cubic MnAl12 in Im-3, Bi incorporated on the Mn sublattice, sublattice concentration 1/4 by PBEsol → energy of substitution 4.78 eV
Y5Sb3 in P63/mcm, As substituting for Sb, 1 in 12 by HSE06 (remark: doubtful: it includes the strain energy of another functional's geometry) → energy of substitution -0.21 eV
orthorhombic CaGeO3 perovskite, Zn incorporated on the Ge sublattice, sublattice concentration 1/8 by MACE-MPA-0 (machine-learned potential) → energy of substitution 2.90 eV
rhombohedral CoAuSn6 in R-3, Ag incorporated on the Au sublattice, sublattice concentration 1/4 by PET-OMat-S (machine-learned potential) → energy of substitution 0.62 eV
Ni7Sn in P-6m2, Pt substituting for Ni (site 1 of 3), 1 in 21 by HSE06 (remark: doubtful) → energy of substitution -0.48 eV
Cs2K2ZnSb2 in R-3m, As substituting for Sb, 1 in 8 by HSE06 → energy of substitution 0.04 eV
monoclinic In3Al2As4Sb in C2, Zn incorporated on the Al sublattice (next to 4 As), sublattice concentration 1/6 by LDA (remark: doubtful: it includes the strain energy of another functional's geometry) → energy of substitution 1.01 eV
TiTaAl2 in P4/mmm, Ga substituting for Al, 1 in 16 by r2SCAN+SOC → energy of substitution 0.02 eV
hexagonal Zr2GaN in P63/mmc, Nb incorporated on the Zr sublattice, sublattice concentration 1/16 by PBEsol (remark: doubtful) → energy of substitution 0.88 eV
orthorhombic LaScO3, Hf incorporated on the Sc sublattice, sublattice concentration 1/8 by vdW-DF-cx (remark: doubtful: it includes the strain energy of another functional's geometry) → energy of substitution 1.75 eV
trigonal Ba3TiSn2O9 in P-3m1, Pb incorporated on the Sn sublattice, sublattice concentration 1/4 by SCAN+rVV10 (remark: doubtful: it includes the strain energy of another functional's geometry) → energy of substitution 3.10 eV
MoO3-II, Ga incorporated on the Mo sublattice, sublattice concentration 1/8 by LDA (remark: doubtful: it includes the strain energy of another functional's geometry) → energy of substitution 4.78 eV